First-principles data

reaction Ir(cod)Cp(g) + 13 NH3(g) → Ir(s) + 13 HCN(g) + 43/2 H2(g), cod: 1,5-cyclooctadiene; rev-vdW-DF2 (remark: this method missed its lab check, putting depositions too far uphill); electronic energy change of the reaction, ΔE 27.40 eV; ΔG at 200 °C with each gas at 1 bar 9.03 eV; ΔG at 300 °C with each gas at 1 bar 6.24 eV; ΔG at 400 °C with each gas at 1 bar 3.40 eV
atomic tantalum adsorbed as a layer on Al-terminated Al3Ta(110), 1.4 nm² cell; optB88-vdW//rev-vdW-DF2 (remark: not checked against measurements; lies above a mixture of thinner and denser layers in rev-vdW-DF2); E_form per adsorbate (mean, 2.9 nm⁻², μ_Ta = bulk Ta) 1.18 eV; E_form per adsorbate (mean, 4.3 nm⁻², μ_Ta = bulk Ta) 1.32 eV; E_form per adsorbate (mean, 7.2 nm⁻², μ_Ta = bulk Ta) 1.05 eV; E_form per adsorbate (mean, 8.6 nm⁻², μ_Ta = bulk Ta) 0.89 eV; E_form per adsorbate (mean, 11.5 nm⁻², μ_Ta = bulk Ta) 0.90 eV; E_form per adsorbate (mean, 12.9 nm⁻², μ_Ta = bulk Ta) 0.85 eV
Ta (Im-3m), Si migration by the vacancy mechanism, path: the lowest for long-range travel, on Ta's site, paired with a vacancy of Ta; RPBE; diffusion barrier 0.82 eV
SiO2 (amorphous, Si-CH3 surface density 4.1/nm²), reaction Ru(tmm)(CO)3 → Ru(tmm)(CO)2* + CO (Ru(tmm)(CO)3 = tricarbonyl(trimethylenemethane)ruthenium), 1.45 nm² cell; HSE06-D3(BJ)//r2SCAN+rVV10 (remark: r2SCAN+rVV10 missed its lab check on barriers; may include the release of crowding strain; one patch of a glass that a learned potential made; the saddle may be that of another motion; the slab may have a lower form); reaction barrier from the adsorbed state 1.81 eV; energy of the transition state with respect to the separated reactants 1.18 eV
pristine RuO2(110) surface, reaction SiMe3(NMe2) → SiMe3* + NMe2* (dissociative adsorption), 1.18 nm² cell; r2SCAN+rVV10 (remark: r2SCAN+rVV10's magnetism here may be an artefact); zero-point energy correction to the activation energy from the adsorbed state -0.02 eV; ZPE correction to the apparent activation barrier, measured from the separated reactants -0.03 eV; ZPE correction to the adsorption energy of the unreacted adsorbed state 0.00 eV; zero-point correction to ΔE_rxn, from the separated reactants to the product 0.03 eV
substitutional nitrogen impurity (N_O) in amorphous InGaZnO4 prepared by melt quenching at 270 K/ps, at an O site originally bonded to Zn at 1.89 Å, Zn at 1.95 Å, Zn at 2.10 Å, In at 2.17 Å; hybrid DFT (HSE06) (remark: a learned potential made the glass; not checked against measurements, and a related check on crystals missed; a single hole may be bound too weakly; one site in one model); E_c − ε(1+/0) 0.77 eV; E_c − ε(0/1-) 1.22 eV; ε(1+/0) − E_v 1.64 eV; ε(0/1-) − E_v 1.20 eV
hexagonal Mg2Ni (P6222), r2SCAN structure; r2SCAN + Boltzmann transport with a constant relaxation time (remark: this method missed its lab check on Hall coefficients for a constant mean free path; the mean Hall coefficient's sign depends on the scattering that is assumed); ordinary R_H at 295 K (H ∥ a, low-field limit, negative if electron-like) 1.44 ×10⁻¹⁰ m³/C; normal Hall coefficient at 295 K in a weak magnetic field parallel to c (negative for n-type conduction) 0.656 ×10⁻¹⁰ m³/C; orientation-averaged normal Hall coefficient at 295 K (low field, negative for n-type conduction) 1.18 ×10⁻¹⁰ m³/C
OSG network (SiCOH) of composition Si32C16O48H32 whose bridging units are 25% CH2, reaction Si-C + NH3 → Si-NH2 + H-C of one molecule with one Si-C bond, at one 1.87 Å bond picked as typical, with the attacked Si bonded to 2 O and 2 C, and the leaving C to 2 H and 2 Si at angles of 108°, 108° and 120° to the bond; rev-vdW-DF2 on r2SCAN+rVV10 geometries (remark: not checked against measurements; the glass is a bond-switching model); initial-state energy (molecule next to the bond) referenced to the free gas and the bare glass -0.16 eV